First-principles data

Crystal; Space group; System; Method; Remark; Result
InAl5(110) surface; P4/mmm; 6.3 Å film; r2SCAN+rVV10; doubtful; mean density of states in a window of roughly ±0.2 eV centred on E_F 0.377 states/eV per atom
TiRh5; Cmmm; (100) surface, 7.6 Å film; DFT-HSE06; -; mean density of states in a window of roughly ±0.2 eV centred on E_F 0.858 states/eV per atom
IrB; P-6m2; -; optB86b-vdW; -; "mean density of states in a window of roughly ±0.2 eV centred on E_F 0.404 states/eV per atom; average v_F 4.193 10⁵ m/s"
Zr4Cu3; I4/mmm; -; DFT (LDA); -; mean density of states in a window of roughly ±0.2 eV centred on E_F 0.642 states/eV per atom